According to optB88-vdW, rhombohedral Nb2WB6 in R-3m (remark: doubtful: the cell and its end members may not have kept one structure) has an alloy formation enthalpy from the P6/mmm parent compounds NbB2 and WB2 of -3.737 meV per atom.